According to ωB97M-V//r2SCAN+rVV10, atomic H adsorbed on bare α-quartz SiO2(0001), closed by siloxane bridges (θ = 0.70 nm⁻²) (remark: not checked against measurements) has a binding energy to the surface (negative if bound) of 0.02 eV and an adsorption energy using one-half the total energy of free H2 as the zero of 2.37 eV.

At the ωB97M-V//r2SCAN+rVV10 level, tricarbonyl(1,3-cyclohexadiene)ruthenium adsorbed on Si(100)-(2×1), with one Cl on each dimer atom (intact molecule, surface coverage 0.85 nm^-2) (remark: not checked against measurements) shows a binding energy to the surface (negative if bound) of -0.51 eV.

According to r2SCAN+rVV10//rev-vdW-DF2, HI adsorbed on Mo(110) already carrying 10.7 O adatoms per square nanometre (supercell area of 1.12 nm²) (remark: the same calculation in rev-vdW-DF2 missed its lab check on clean surfaces; the layer has a lower arrangement that the search missed) has a ΔE_ads (negative for stable adsorption) of -0.91 eV.

According to RPA@PBEsol//r2SCAN+rVV10, aniline adsorbed on chlorinated monoclinic HfO2(-111), with 2.3 terminal Cl and 6.9 bridging Cl per nm² (intact molecule, surface coverage 0.76 nm^-2) (remark: not checked against measurements) has a binding energy to the surface (negative if bound) of -0.56 eV.

According to HSE06-D3//r2SCAN+rVV10, MoOCl4 adsorbed on fluorinated α-Al2O3(0001), with 15.3 bridging F per nm² (coverage 0.73 per nm², intact) (remark: not checked against measurements) has a binding energy to the surface (negative if bound) of -0.66 eV.

At the r2SCAN+rVV10//rev-vdW-DF2 level, the cyclo-CH2CH2CH2CH2CH2CH2 adsorption structure on Ru(0001) (remark: the same calculation in rev-vdW-DF2 missed its lab check) shows a ΔE_ads (negative for stable adsorption) of -0.90 eV and a formation energy relative to CH4(g) and H2(g) of 3.45 eV.